DFT results

We ran r2SCAN on Ba₂ZnO₂Br₂ (#12) and found that its mean interatomic distance between barium and its 3 nearest neighbouring atoms is 2.606 Å.

When Ba₂Bi₂O₂Se₃ (#12) is calculated with HSE06, the mean interatomic distance between barium and its 3 nearest neighbouring atoms is 2.619 Å.